Calculated properties

According to PET-OMat-S (machine-learned potential), V2RhC (No. 166) has a C44 of 87.60 GPa, a Hill-averaged Poisson ratio of 0.285, a longitudinal acoustic velocity (polycrystalline average) of 7.033 km/s, a polycrystalline shear wave velocity of 3.858 km/s and a Debye temperature from elastic constants of 565.2 K.